First-principles data

[SnCl(OH)₅]2- in aqueous media, octahedral, singlet
functional: B3LYP-D4/C-PCM with no outer waters
d(Sn–Cl): 2.584 Å
minimum tin–oxygen bond length to an OH ligand: 2.080 Å
d_max(Sn–OH): 2.086 Å

[SnCl(OH)(H₂O)₂] dissolved in water, seesaw, singlet
functional: B3LYP-D4/C-PCM with no outer waters
d(Sn–Cl): 2.535 Å
Sn–O_OH distance: 2.090 Å
shortest Sn–OH2 bond length: 2.596 Å
longest Sn–O(H2O) bond: 2.601 Å